First-principles data

formula  space group  functional  remark  K0 [GPa]
monoclinic LaIrCo2  C2/m, no. 12  DFT (PBEsol)  doubtful: it relaxed to a cell whose proportions differ from the given one's by over 8%  129
monoclinic Zn2CdHgS3Se  Pm, no. 6  SevenNet-l3i5 (machine-learned potential)  -  55